Crystal  Space group  Case  Theory  Remark  Result
ordered ZnSe0.25S0.75  P-43m  Ta incorporated on the Zn sublattice (Ta_Zn), an ordered alloy  hybrid DFT (HSE06)  spin-orbit coupling matters here, and is left out; less sure for a partly filled d or f shell; a charge may not be stable; the host's gap may be too narrow  transition level above valence band (+1/0) 2.73 eV; transition level below conduction band (+1/0) 0.31 eV; transition level above valence band (0/-1) 2.93 eV; transition level below conduction band (0/-1) 0.11 eV
ordered AlSb0.125As0.875  F-43m  Cr incorporated on the Al sublattice (Cr_Al), an ordered alloy, on the 16e site with 3 As + 1 Sb neighbours at a mean 2.49 Å  DD-RSH-CAM  may be too deep; less sure for a partly filled d or f shell; this method missed its lab check  transition level above valence band (0/-1) 0.81 eV; transition level below conduction band (0/-1) 0.97 eV
alpha-gallium(III) nitride  -  Fe incorporated on the Ga sublattice neighboring Ca incorporated on the Ga sublattice (Fe_Ga–Ca_Ga), in its lowest form at each charge  DD-r2SCAN  not checked against measurements  transition level above valence band (+1/0) 0.34 eV; pressure coefficient of the transition level's height above the valence band (+1/0) -4 meV/GPa; pressure coefficient of the transition level's depth below the conduction band (+1/0) 42 meV/GPa
4H-silicon carbide  P6_3mc  P incorporated on the C sublattice neighboring Mg incorporated on the Si sublattice (P_C–Mg_Si), on the quasi-cubic site of C and the quasi-cubic site of Si, net spin 3 μB at charge +2 and 2 μB at charge +1  DFT (r2SCAN)  the spin is unsure; one charge would lose its carrier to a band; this method missed its lab check  transition level above valence band (+2/+1) -0.22 eV; transition level below conduction band (+2/+1) 2.83 eV
C  Fd-3m  Al on C's site next to S on C's site, in its lowest form at each charge  DD-r2SCAN  -  transition level above valence band (+1/0) 4.10 eV; pressure coefficient of the transition level's height above the valence band (+1/0) 9 meV/GPa; pressure coefficient of the transition level's depth below the conduction band (+1/0) -4 meV/GPa
zinc-blende gallium(III) phosphide  F-43m  Zr incorporated on the Ga sublattice (Zr_Ga), in its lowest form at each charge  DD-r2SCAN  not checked against measurements  transition level above valence band (+1/0) 1.32 eV; pressure coefficient of the transition level's height above the valence band (+1/0) -5 meV/GPa; pressure coefficient of the transition level's depth below the conduction band (+1/0) -13 meV/GPa
Y3Al5O12 garnet  -  Ir incorporated on the Al sublattice (Ir_Al), on the 16a site with 6 O neighbours at a mean 1.92 Å  G0W0@r2SCAN + r2SCAN relaxation energies  spin-orbit coupling matters here, and is left out; less sure for a partly filled d or f shell; the host's gap may be too narrow; not converged with the cell's size; not checked against measurements  transition level above valence band (+1/0) 3.13 eV
w-aluminum nitride  -  vacancy on the N sublattice neighboring Be incorporated on the Al sublattice (V_N–Be_Al), net spin 0 μB at charge 0 and 1 μB at charge -1  DD-r2SCAN  -  transition level above valence band (0/-1) 5.61 eV; transition level below conduction band (0/-1) 1.04 eV
bixbyite In2O3  Ia-3  Os on In's site, on the In site with 6 O neighbours at a mean 2.18 Å, net spin 2 μB at charge +3 and 3 μB at charge +2, in a metastable form at charge +3  DD-r2SCAN  the host itself traps this carrier about as well  transition level above valence band (+3/+2) 0.56 eV; transition level below conduction band (+3/+2) 2.96 eV
an adatom of Ni on free-standing monolayer WS2 (2H) under 2% biaxial tension  -  -  rev-vdW-DF2  such values missed their lab check  transition level above valence band (+1/0) -0.23 eV; transition level below conduction band (+1/0) 1.68 eV; transition level relative to the vacuum level (+1/0) -6.10 eV
molybdenite (molybdenum(IV) sulfide)  P6_3/mmc  Ti in an interstitial position (Ti_i)  hybrid DFT (HSE06)  a lower state may be missing; a less sure level; less sure for a partly filled d or f shell; a charge may not be stable; this method missed its lab check  transition level above valence band (+3/+2) 0.04 eV
zinc-blende boron arsenide  -  Ti incorporated on the B sublattice (Ti_B), net spin 0 μB at charge +1 and 1 μB at charge 0, in a metastable form at charge +1  hybrid DFT (HSE06)  -  transition level above valence band (+1/0) 0.30 eV; transition level below conduction band (+1/0) 1.53 eV